Simulation summary

PBEsol run on CsTiSeS2(100) [P-1, No. 2], thickness t = 16.1 Å finished: calculated minimum direct band gap = 0.944 eV
HSE06+D3(BJ) run on ordered In2S1.5Se1.5 [Pm, No. 6], nanosheet, 1 layer thick (remark: doubtful) finished: electron affinity (EA) = 4.25 eV
HISS run on B4PAsSb2(11-20) [R3m, No. 160], thickness t = 8.7 Å finished: ionisation energy = 5.55 eV
r²SCAN+SOC run on ordered Hf0.4Zr0.4Ti0.2N [I4mm, No. 107], neutral Zr on the Hf site (Zr_Hf) (site 1 of 2), 50-atom cell, μ_i = μ_i(pure element) (remark: doubtful: it includes the strain energy of another functional's geometry) finished: defect formation enthalpy ΔH_f = -0.16 eV
r2SCAN run on W9Tl2Si16 [P1, No. 1], pair in the far arrangement finished: d_min(Tl–Tl) = 4.247 Å
HSEsol run on AgZnGaS3 [P1] finished: calculated band gap = 1.83 eV
r2SCAN run on IrRhCoCu [P3m1], Mn substituting for Co, 1 in 9 (remark: doubtful: it includes the strain energy of another functional's geometry) finished: substitution energy E_sub = -0.17 eV
r2SCAN run on Y4SeS2 [R-3m], (10-11) surface, 16.6 Å film finished: E_surf = 1.11 J m⁻²